Formula & Theory & Work per unit area to separate the interface into two free surfaces [J/m2] & Shortest distance across the interface [Å] & Potential step due to the interface dipole [eV] \\
\hline
P63mc BeO(10-10) on P42/mnm MgH2(101) & r2SCAN+rVV10 & 1.58 & 1.48 & -0.126 \\